- cubic OsAl (Pm$\bar{3}$m, #221), La diffusion via vacancies, La_Os + V_Os start, lowest-energy pair with La on the Al site, rich limits from the elemental phases or spontaneous vacancy formation, competing phases ignored: r2SCAN (remark: this method missed its lab check; an upper bound; diffusion in real samples may be far faster) activation energy of diffusion with equilibrium vacancies, Os-rich 3.92 eV, activation energy of diffusion with equilibrium vacancies, Al-rich 3.04 eV
- orthorhombic Ni$_{2}$Si (Pnma, #62), Sc diffusion via vacancies, Ni-substitutional, in a pair with V_Ni, axes chosen so that c > a > b, rich limits at Δμ$_{i}$ = 0 or zero vacancy formation energy, whichever is reached first, without other compounds: RPBE on r2SCAN geometries (remark: the same calculation in r2SCAN missed its lab check; diffusion in real samples may be far faster) activation energy of diffusion with equilibrium vacancies, Ni-rich 2.54 eV, activation energy of diffusion with equilibrium vacancies, Si-rich 1.77 eV
- cubic HfC (Fm$\bar{3}$m, #225), Co diffusion via vacancies, C-substitutional, in a pair with V_C, rich limits at Δμ$_{i}$ = 0 or zero vacancy formation energy, whichever is reached first, without other compounds: optB86b-vdW on r2SCAN geometries (remark: the same calculation in r2SCAN missed its lab check; a lower path may be missing; diffusion in real samples may be far faster) activation energy of diffusion with equilibrium vacancies, Hf-rich 2.17 eV, activation energy of diffusion with equilibrium vacancies, C-rich 3.59 eV
- RhAl (Pm-3m), Zn migration by the vacancy mechanism, on Al's site, paired with a vacancy of Al, rich limits set by the pure elements or spontaneous vacancies, ignoring other compounds: PBEsol on r2SCAN geometries (remark: the same calculation in r2SCAN missed its lab check; diffusion in real samples may be far faster) activation energy of diffusion with equilibrium vacancies, Rh-rich 2.23 eV, activation energy of diffusion with equilibrium vacancies, Al-rich 4.17 eV
- Ti2AlN (P63/mmc), Pt migration by the vacancy mechanism, on Al's site, paired with a vacancy of Al: optB86b-vdW on r2SCAN geometries (remark: the same calculation in r2SCAN missed its lab check; diffusion in real samples may be far faster) E$_{a}$ for diffusion, equilibrium c$_{v}$, vs. bulk Al 3.91 eV
- hexagonal NbN (P$\bar{6}$m2, #187), Pt diffusion via vacancies, N-substitutional, in a pair with V_N, rich limits at Δμ$_{i}$ = 0 or zero vacancy formation energy, whichever is reached first, without other compounds: PBEsol on r2SCAN geometries (remark: the same calculation in r2SCAN missed its lab check; diffusion in real samples may be far faster) activation energy of diffusion with equilibrium vacancies, Nb-rich 4.53 eV, activation energy of diffusion with equilibrium vacancies, N-rich 7.19 eV
- hexagonal Ti$_{2}$AlC (P6$_{3}$/mmc, #194), Sn diffusion via vacancies, Al-site substitutional–vacancy pair, vacancy also on the Al site: optB86b-vdW on r2SCAN geometries (remark: the same calculation in r2SCAN missed its lab check; diffusion in real samples may be far faster) E$_{a}$ for diffusion, equilibrium c$_{v}$, vs. bulk Al 3.68 eV
- orthorhombic ZrSi$_{2}$ (Cmcm, #63), Au diffusion via vacancies, substitutional on the Si site, bound to V_Si, lattice parameters c < a < b, chemical-potential bounds set by elemental phases or spontaneous vacancies, no competing compounds: RPBE on r2SCAN geometries (remark: the same calculation in r2SCAN missed its lab check; diffusion in real samples may be far faster) activation energy of diffusion with equilibrium vacancies, Zr-rich 1.43 eV, activation energy of diffusion with equilibrium vacancies, Si-rich 2.26 eV
- Ni2Al3 (P-3m1), Ru migration by the vacancy mechanism, on Al's site, paired with a vacancy of Al, rich limits set by the pure elements or spontaneous vacancies, ignoring other compounds: RPBE on r2SCAN geometries (remark: the same calculation in r2SCAN missed its lab check; diffusion in real samples may be far faster) activation energy of diffusion with equilibrium vacancies, Ni-rich 2.72 eV, activation energy of diffusion with equilibrium vacancies, Al-rich 3.72 eV
- cubic NiSi$_{2}$ (Fm$\bar{3}$m, #225), Co diffusion via vacancies, Co_Si + V_Si start, lowest-energy pair with Co on the Ni site, rich limits from the elemental phases or spontaneous vacancy formation, competing phases ignored: RPBE on r2SCAN geometries (remark: the same calculation in r2SCAN missed its lab check; an upper bound; diffusion in real samples may be far faster) activation energy of diffusion with equilibrium vacancies, Ni-rich 1.55 eV, activation energy of diffusion with equilibrium vacancies, Si-rich 2.02 eV
- tetragonal IrO$_{2}$ (P4$_{2}$/mnm, #136), Ga diffusion via vacancies, Ir-substitutional, in a pair with V_Ir, rich limits at Δμ$_{i}$ = 0 or zero vacancy formation energy, whichever is reached first, without other compounds: RPBE on r2SCAN geometries (remark: the same calculation in r2SCAN missed its lab check; diffusion in real samples may be far faster) activation energy of diffusion with equilibrium vacancies, Ir-rich 6.35 eV, activation energy of diffusion with equilibrium vacancies, O-rich 4.53 eV
- RhSi (Pnma), Pd migration by the vacancy mechanism, on Rh's site, paired with a vacancy of Rh, axes b < a < c, rich limits set by the pure elements or spontaneous vacancies, ignoring other compounds: r2SCAN (remark: this method missed its lab check; an upper bound; diffusion in real samples may be far faster) activation energy of diffusion with equilibrium vacancies, Rh-rich 5.86 eV, activation energy of diffusion with equilibrium vacancies, Si-rich 4.17 eV